MACE-MPA-0 (machine-learned potential) predicts that a C_N center (site 1 of 3) in Sc4AlInN6 (No. 5) (substitution level 1/24) has an energy of substitution of 3.0 eV. MACE-MPA-0+D3(BJ) (machine-learned potential) predicts that a Ga_Mg center in MgAl2SiO6 (No. 164) (substitution level 1/4) has an energy of substitution of 1.4 eV.